Computed values

## 1T-SSeSn
vdW-DF2 results
remark: doubtful: it includes the strain energy of another functional's geometry
formation energy: -0.24 eV/atom

## rhombohedral COSc₂ (R3̄m)
SevenNet-l3i5 (machine-learned potential) results
formation energy: -1.94 eV/atom